* Hf3AlN (space group Cmcm, orthorhombic): r²SCAN mean surface energy of the equilibrium shape 2.14 J/m², share of the equilibrium shape on its main form of face 33.5 %, flatness of the equilibrium shape 1.04, elongation of the equilibrium shape 1.02, sphericity of the equilibrium shape 0.95, formation energy of a 5 nm particle -0.770 eV per atom
* Mg6PdIn3 (space group P4/mmm), face: (0 0 1): r2SCAN+rVV10 mean surface energy of the equilibrium shape 0.79 J/m², flatness of the equilibrium shape 1.112, elongation of the equilibrium shape 1, formation energy of a 5 nm particle -0.110 eV per atom, share of the equilibrium shape on {001} 9 %
* ZnIn2SnO6 (space group Ibca, orthorhombic): r²SCAN mean surface energy of the equilibrium shape 1.01 J/m², share of the equilibrium shape on its main form of face 100 %, flatness of the equilibrium shape 1, elongation of the equilibrium shape 1, sphericity of the equilibrium shape 0.846, formation energy of a 5 nm particle -1.672 eV per atom
* Ti3Co4Cu (space group P4/mmm): r²SCAN mean surface energy of the equilibrium shape 2.40 J/m², share of the equilibrium shape on its main form of face 40 %, flatness of the equilibrium shape 1.09, elongation of the equilibrium shape 1, sphericity of the equilibrium shape 0.95, formation energy of a 5 nm particle -0.032 eV per atom
* ilmenite-type MgGeO3 (space group R-3): r²SCAN mean surface energy of the equilibrium shape 1.41 J/m², share of the equilibrium shape on its main form of face 24 %, flatness of the equilibrium shape 1.28, elongation of the equilibrium shape 1, sphericity of the equilibrium shape 0.95, formation energy of a 5 nm particle -2.235 eV per atom
* Sc2MgHf (space group Pmm2): r2SCAN+rVV10 mean surface energy of the equilibrium shape 1.42 J/m², flatness of the equilibrium shape 1.02, elongation of the equilibrium shape 1.04, sphericity of the equilibrium shape 0.96, formation energy of a 5 nm particle 0.358 eV per atom
* antifluorite Mg2Si: r²SCAN mean surface energy of the equilibrium shape 0.669 J/m², share of the equilibrium shape on its main form of face 100 %, flatness of the equilibrium shape 1, elongation of the equilibrium shape 1, sphericity of the equilibrium shape 0.85, formation energy of a 5 nm particle -0.078 eV per atom
* Sc3SiS2 (space group C2/m): r2SCAN+rVV10 mean surface energy of the equilibrium shape 0.89 J/m², flatness of the equilibrium shape 1.003, elongation of the equilibrium shape 1.01, formation energy of a 5 nm particle -1.571 eV per atom
* SrNi4P3 (space group P4/mmm, tetragonal): r²SCAN mean surface energy of the equilibrium shape 0.94 J/m², flatness of the equilibrium shape 1.44, elongation of the equilibrium shape 1, sphericity of the equilibrium shape 0.90, formation energy of a 5 nm particle -0.617 eV per atom
* CaMgSb (space group P4/nmm, tetragonal): r2SCAN+rVV10 mean surface energy of the equilibrium shape 0.46 J/m², share of the equilibrium shape on its main form of face 68 %, flatness of the equilibrium shape 1, elongation of the equilibrium shape 1.03, sphericity of the equilibrium shape 0.91, formation energy of a 5 nm particle -0.618 eV per atom
* Zr2GeTe (space group P6_3/mmc, hexagonal): r2SCAN+rVV10 (remark: with most of the surface rearranged) mean surface energy of the equilibrium shape 1.06 J/m², share of the equilibrium shape on its main form of face 52 %, flatness of the equilibrium shape 1, elongation of the equilibrium shape 1.07, sphericity of the equilibrium shape 0.94, formation energy of a 5 nm particle -0.594 eV per atom
* V2C (space group P-3m1, trigonal): r²SCAN mean surface energy of the equilibrium shape 2.82 J/m², share of the equilibrium shape on its main form of face 63 %, flatness of the equilibrium shape 1.04, elongation of the equilibrium shape 1, sphericity of the equilibrium shape 0.90, formation energy of a 5 nm particle -0.307 eV per atom
* Mn4FeGa (space group C2/m, monoclinic): GGA-PBEsol mean surface energy of the equilibrium shape 2.577 J/m², flatness of the equilibrium shape 1.02, elongation of the equilibrium shape 1.03, sphericity of the equilibrium shape 0.94, formation energy of a 5 nm particle 0.219 eV per atom
* RbTa(PO4)2 (space group C2/m, monoclinic): r²SCAN mean surface energy of the equilibrium shape 0.47 J/m², share of the equilibrium shape on its main form of face 54 %, flatness of the equilibrium shape 3.188, elongation of the equilibrium shape 1.09, sphericity of the equilibrium shape 0.72, formation energy of a 5 nm particle -2.598 eV per atom
* Ca2Zr7O16 (space group R-3, rhombohedral): r²SCAN mean surface energy of the equilibrium shape 1.01 J/m², share of the equilibrium shape on its main form of face 84 %, flatness of the equilibrium shape 1, elongation of the equilibrium shape 1.25, sphericity of the equilibrium shape 0.837, formation energy of a 5 nm particle -3.575 eV per atom
* Hf3SnO8 (space group P-1, triclinic): r2SCAN+rVV10 mean surface energy of the equilibrium shape 1.61 J/m², share of the equilibrium shape on its main form of face 22 %, flatness of the equilibrium shape 1.1, elongation of the equilibrium shape 1.01, sphericity of the equilibrium shape 0.897, formation energy of a 5 nm particle -3.191 eV per atom